Calculations on an O atom (neighbours Zn at 1.91 Å (which has 4 O), In at 2.10 Å (5 O), In at 2.19 Å (6 O)) in low-density a-InGaZnO4 model with ρ = 4.75 g·cm⁻³ (defect-free, quenched sample 6, 1 eV broadening, energy scale calibrated to ZnO's measured peak) with r2SCAN with a full core hole (remark: such values missed their lab check; a learned potential made the glass) yield an O K-edge absorption onset at a cross section of 0.25 Mb of 531.16 eV, an O K-edge XAS centroid (528–548 eV) of 538.30 eV, an O K-edge XAS peak position (1st of 2 peaks) of 533.6 eV and a position of the 2nd of 2 oxygen K-edge absorption peaks of 538.4 eV.